## Si0.5Ge0.5(100)-(2×1):H surface (initially one H per dimer atom) with HF added at a coverage of 0.8 nm⁻², recoil ejection of F from the surface, kick along the outward normal to the F atom, which has 1 F-Si bond to the surface and lies 0.76 Å below the highest atom, 1.22 nm² cell at 0 K, one trajectory after a recoil of 8.212 eV
r2SCAN molecular dynamics results
magnetic moment within the F's atomic spheres (at 6 fs): 0.00 μB
magnetic moment within the F's atomic spheres (at 12.54 fs): 0.00 μB
magnetic moment within the F's atomic spheres (at 18.66 fs): 0.00 μB
magnetic moment within the F's atomic spheres (at 27.06 fs): 0.00 μB
magnetic moment within the F's atomic spheres (at 37.56 fs): 0.32 μB
magnetic moment within the F's atomic spheres (at 49.56 fs): 0.42 μB